Simulation summary

We ran r2SCAN ΔSCF on r2SCAN+rVV10 geometries on a surface Co atom (bonded to 9 Co, and to O of the adsorbate; 0.1 Å above the adsorbate-free surface's top heavy atom; one of 2 alike) beside the adsorbed product of the step H2O → OH* + H* (H2O dissociates at a bond to H) on bare Co(0001) surface (at a coverage of 1.19/nm²) (remark: its calibration, in a metal, may not carry over; the product may have lower forms; about the mean of a spin-split line) and found that its core-level Co 2p3/2 binding energy (from the Fermi level, calibrated to one measured line) is 778.34 eV.